DFT results

## In3Te4 (R-3m)
r²SCAN+rVV10 results
density: 6.55 g/cm³
energy above competing phases: 23 meV/atom
cohesive energy: 2.97 eV/atom
states at Fermi level: 0.18 per eV per atom